DFT results

Formula & Symmetry & Method & Result \\
\hline
Ce1 Co1 F8 Li2 & Cmmm & r2SCAN+U shifted to the HSE06 gap & refractive index n$_a$ at 589 nm 1.54; index of refraction for b-polarized light (589 nm) 1.64; refractive index along the c axis at 589 nm 1.89 \\
Br8 La1 Pb2 Tl1 & P2/m & r2SCAN shifted to the HSE06 gap+SOC & principal index of refraction at λ = 589 nm with vibration direction 22° from c 2.16; real part of the refractive index at 589 nm with the electric field 23° off the a axis 2.19; index of refraction for b-polarized light (589 nm) 2.22 \\
Cl6 Li1 Rb1 Re1 & P$\bar{3}$1c & r2SCAN+rVV10 shifted to the HSE06 gap & ordinary refractive index at 589 nm 1.82; refractive index along the c axis at 589 nm 1.80 \\
Bi1 O6 Sb1 Te1 & P$\bar{3}$1c & r2SCAN shifted to the HSE06 gap+SOC & ordinary refractive index at 589 nm 2.76; refractive index along the c axis at 589 nm 2.87 \\
Ce2 F1 H1 Te2 & P$\bar{6}$m2 & r2SCAN shifted to the HSE06 gap & ordinary refractive index at 589 nm 2.72; refractive index along the c axis at 589 nm 2.89 \\
Bi2 K2 S6 Sn1 & C2/m & r2SCAN shifted to the HSE06 gap+SOC & refractive index at 589 nm normal to the ab plane 2.71; index of refraction for b-polarized light (589 nm) 3.30; refractive index n$_a$ at 589 nm 3.31 \\
Ag1 O1 S1 Y1 & Pcca & r2SCAN shifted to the HSE06 gap & refractive index n$_a$ at 589 nm 2.60; index of refraction for b-polarized light (589 nm) 2.66; refractive index along the c axis at 589 nm 2.61 \\
Al2 Br8 Fe1 & C2/m & r2SCAN+U+rVV10 shifted to the HSE06 gap & index of refraction for b-polarized light (589 nm) 1.83; principal index of refraction at λ = 589 nm with vibration direction 22° from c 1.89; real part of the refractive index at 589 nm with the electric field 19° off the a axis 1.89 \\